Calculated properties

r2SCAN on HSE06 geometries gives a N vacancy defect in beta-trisilicon tetranitride (charge -2, spin 1/2, on the N site with 3 Si at a mean 1.74 Å, about Cs symmetry, nucleus: N with 3 Si at 1.73 to 1.74 Å, 3.4 Å from the atom with the most spin, mean of 2 alike) a ¹⁴N nuclear quadrupole coupling constant of -2.26 MHz and an atomic spin population (Voronoi partitioning) of 0.018 electrons.